Simulation summary

Calculations on Pd6Cu2B (Fm-3m) (+1% biaxial strain in the (001) plane) with DFT (PBEsol) (remark: doubtful) yield an E_strained − E_unstrained of 1.128 meV per atom.
Calculations on tetragonal Cl1 Cu1 La1 O7 Sb2 (P4/mmm, no. 123) (pressurized to 3 GPa) with r2SCAN meta-GGA yield a cell volume per atom of 14.4 Å3/atom.